amorphous indium zinc oxide with an atomic In:Zn ratio of 1:2, Zn atom (bonded to 4 O at 1.95 to 1.98 Å), pristine structure from quench run 2 / r²SCAN with semicore states (remark: such values missed their lab check; a learned potential made the glass) / ⁶⁷Zn NMR quadrupolar coupling parameter C_Q: 31.3 MHz
a-In–Ga–Zn–O with cation ratio In:Ga:Zn = 10:1:1, Zn atom (bonded to 5 O; 2.73 Å from the defect) at interstitial H (charge -1; as H on metal; nearest metals In at 1.9 Å, In at 1.9 Å, In at 2.4 Å, Zn at 2.7 Å and In at 3.0 Å) / HSE06 on r²SCAN geometries (remark: such values missed their lab check; a learned potential made the glass; usually not the lowest form at this charge) / ⁶⁷Zn NMR quadrupolar coupling parameter C_Q: -17.4 MHz